{"formula": "Fe2Pt5Zn", "sg": "I4/mmm", "case": "spins alternating (100) planes", "xc": "HSE06", "remark": "doubtful: it includes the strain energy of another functional's geometry", "E − EFM (reference started ferromagnetic) [meV per Fe atom]": 22.76}
{"formula": "Fe2InSi", "sg": "P4/mmm", "case": "no spin", "xc": "HSE06", "remark": "doubtful: it includes the strain energy of another functional's geometry", "E − EFM (reference started ferromagnetic) [meV per Fe atom]": 444.4}
{"formula": "Fe5Ge2", "sg": "No. 12", "case": "non-spin-polarized", "xc": "RPA@PBEsol", "remark": "doubtful: it includes the strain energy of another functional's geometry", "E − EFM (reference started ferromagnetic) [meV per Fe atom]": 305.9}
{"formula": "PtPd3Fe4", "sg": "I4/mmm", "case": "spins alternating (001) planes", "xc": "r²SCAN", "remark": "doubtful: it includes the strain energy of another functional's geometry", "E − EFM (reference started ferromagnetic) [meV per Fe atom]": 76.25}
{"formula": "Sr2Fe3O5", "sg": "Cmmm", "case": "spins alternating (100) planes", "xc": "SOGGA11", "remark": "doubtful: it includes the strain energy of another functional's geometry", "E − EFM (reference started ferromagnetic) [meV per Fe atom]": 30.56}
{"formula": "AuFe", "sg": "No. 166", "case": "non-spin-polarized", "xc": "WC", "remark": "doubtful: it includes the strain energy of another functional's geometry", "E − EFM (reference started ferromagnetic) [meV per Fe atom]": 689.0}
{"formula": "PdPt6Fe5", "sg": "No. 65", "case": "AFM, alternating (100) planes", "xc": "r²SCAN", "remark": "doubtful: it includes the strain energy of another functional's geometry", "E − EFM (reference started ferromagnetic) [meV per Fe atom]": 209.1}
{"formula": "Fe2Sr2OSe2F2", "sg": "No. 139", "case": "non-spin-polarized", "xc": "AM05+U", "remark": "doubtful: it includes the strain energy of another functional's geometry", "E − EFM (reference started ferromagnetic) [meV per Fe atom]": 2069}
{"formula": "FeWTa2", "sg": "No. 123", "case": "non-spin-polarized", "xc": "RPA@PBEsol", "remark": "doubtful: it includes the strain energy of another functional's geometry", "E − EFM (reference started ferromagnetic) [meV per Fe atom]": 93.24}
{"formula": "PtFeF6", "sg": "No. 163", "case": "non-spin-polarized", "xc": "LDA", "remark": "doubtful: it includes the strain energy of another functional's geometry", "E − EFM (reference started ferromagnetic) [meV per Fe atom]": 664.2}
{"formula": "Zn3FeHf4", "sg": "No. 123", "case": "AFM, alternating (001) planes", "xc": "LDA", "remark": "doubtful: it includes the strain energy of another functional's geometry", "E − EFM (reference started ferromagnetic) [meV per Fe atom]": 2.33}
{"formula": "Fe3Ge", "sg": "No. 225", "case": "non-spin-polarized", "xc": "LDA", "remark": "doubtful: it includes the strain energy of another functional's geometry", "E − EFM (reference started ferromagnetic) [meV per Fe atom]": 279.2}
{"formula": "ZrTa2Fe3", "sg": "P4/mmm", "case": "spins alternating (100) planes", "xc": "TM", "remark": "doubtful: it includes the strain energy of another functional's geometry", "E − EFM (reference started ferromagnetic) [meV per Fe atom]": 1.62}
{"formula": "Fe4PdPtB4", "sg": "P4/m", "case": "spins alternating (001) planes", "xc": "WC", "remark": "doubtful: it includes the strain energy of another functional's geometry", "E − EFM (reference started ferromagnetic) [meV per Fe atom]": 59.68}
{"formula": "Pt5Fe", "sg": "No. 65", "case": "non-spin-polarized", "xc": "LDA", "remark": "doubtful: it includes the strain energy of another functional's geometry", "E − EFM (reference started ferromagnetic) [meV per Fe atom]": 925.9}
{"formula": "In2Fe3B2", "sg": "No. 65", "case": "non-spin-polarized", "xc": "r²SCAN", "remark": "doubtful: it includes the strain energy of another functional's geometry", "E − EFM (reference started ferromagnetic) [meV per Fe atom]": 476.8}